Calculated properties

When Chevrel-phase Mo6Se8Tl is calculated with r2SCAN, the theoretical band gap is 0.00 eV. Measurements on it find a band gap of 0 eV (Chevrel, PbMo6S8 type, a metal, no gap). We ran optB86b-vdW on BeIr2 (R-3m, No. 166) and found that its theoretical band gap is 0.00 eV.